compound  space group  system  measured  functional  remark  result
CdLi₂STe  P3m1  (0001)-plane biaxial strain: +3%  -  DFT-HSE06  -  calculated Eg 2.4 eV
Mo₄Se₁₀Ta  P1  at p = 3 GPa  -  r²SCAN+D3(BJ)  -  density of states within about 0.4 eV of the Fermi energy 0.304 states/eV per atom
Co₄Ta  I4/m  -  -  DFT-r2SCAN  -  density of states within about 0.2 eV of the Fermi energy 0.798 states/eV per atom; spin polarization near EF -51.17 %; largest single-site spin moment (m_max) 1.596 μ_B
FNbO₃Tl₂  I4mm  under uniaxial strain of -1% in the [100] direction  -  DFT-PBEsol  doubtful  electron effective mass 0.44 m0
LaFe4Al8  I4/mmm  spins ferromagnetic  LaFe4Al8 (ThMn12 type, I4/mmm): a = 8.82 Å (X-ray diffraction)  DFT-r2SCAN  -  a 8.876 Å; lattice constant c 5.007 Å; mass per unit volume 4.868 g/cm³; average nearest-neighbor distance 2.618 Å
titanium monosilicide  Cmmm  under uniaxial strain of +1.5% in the [001] direction  -  DFT-HSE06  -  volume 14 Å³/atom
Al₄Co₂Cu  I4/mmm  -  -  DFT-HSE06  -  calculated Eg 0.0 eV
Co3Pt3Cu  Cm  +6.75% shear strain between [001] and [010]  -  EAM (force field)  -  strain-induced change in total energy 15.29 meV atom⁻¹; σ_shear 5.816 GPa
As₃Ga₄InP₂  Imm2  -  -  DFT-PBEsol  -  formation energy -0.3 eV per atom
CSV₂  P6₃/mmc  -  -  RPA@r²SCAN  -  formation energy -0.9 eV per atom
Ni2B  I4/mcm  +0.5% uniaxial strain along [001]  -  LDA (VWN)  -  density of states within about 0.2 eV of the Fermi energy 0.606 states/eV per atom
Bi₆S₄Se₂Te₃  Cm  -  -  PET-OMAD-S (machine-learned potential)  doubtful: it includes the strain energy of another functional's geometry  formation energy -0.3 eV per atom
CaFeGeO₆Sr  I-4m2  -  -  WC  -  calculated Eg 0.0 eV
lead metavanadate  Pmma  in the unit cell of PbNb₂O₆  -  DFT-r2SCAN  -  average nearest-neighbor distance 1.901 Å; average distance from the V site to its 6 nearest neighbors 1.946 Å
AgCu₄NiSn₂  Pmm2  -  -  DFT-PBEsol  -  density of states within about 0.2 eV of the Fermi energy 0.355 states/eV per atom
barium iron tantalate  Fm-3m  parallel spin configuration  -  WC  -  largest single-site spin moment (m_max) 3.961 μ_B
CaO₆Y₂Zr  R3  -  -  DFT-PBEsol  -  formation energy -3.5 eV per atom
PbS₇Zn₆  R3m  -  -  DFT-PBEsol  -  volume 21 Å³/atom
Hf₂MnOs₃  R-3m  -  -  DFT-r2SCAN  -  mass per unit volume 16.81 g/cm³; average nearest-neighbor distance 2.680 Å; a 5.243 Å; lattice constant c 12.23 Å; average distance from the Os site to its 6 nearest neighbors 2.594 Å
AuGaNb  P-6m2  -  -  DFT-r2SCAN  -  density of states within about 0.4 eV of the Fermi energy 0.583 states/eV per atom; GH 66.84 GPa; isotropic Young's modulus in the Voigt–Reuss–Hill (VRH) scheme 177.7 GPa; elastic stiffness constant C11 269.9 GPa; elastic stiffness constant C12 168.1 GPa; elastic stiffness constant C13 114.0 GPa
Al₄Pt₃Ru  P4/mmm  -  -  DFT-HSE06  -  calculated Eg 0.0 eV
Rh7Ni2  P-31m  -  -  HISS  -  density of states within about 0.2 eV of the Fermi energy 0.309 states/eV per atom; spin polarization near EF -46.64 %; largest single-site spin moment (m_max) 1.441 μ_B
Cr2Hf2C3  R3m  -  -  vdW-DF-C09  doubtful: it includes the strain energy of another functional's geometry  formation energy -0.4 eV per atom
Ag₂AlHgSc₄  R-3m  in the unit cell of Sc₄Ag₂ZnAl  -  WC  -  density of states within about 0.2 eV of the Fermi energy 0.893 states/eV per atom